DFT results

| crystal | system | theory | remark | result |
|---|---|---|---|---|
| the reaction CHOH* → COH* + H* on Rh(111) | - | optB88-vdW//rev-vdW-DF2 | the same calculation in rev-vdW-DF2 missed its lab check | reaction barrier measured from the adsorbed reactant 0.11 eV |
| P42/nmc tetragonal Hf0.5Zr0.5O2, Co on 3.12% of cation sites, compensating O vacancies on 1.56% of O sites | stress-free, one quasi-random Zr16Hf15CoO63 cell | r2SCAN+rVV10 | the cell is held, and may deform if free | mean Z* of Co 2.30 e; mean Z* of Hf 5.28 e; mean Z* of Zr 5.39 e; mean Z* of O -2.66 e |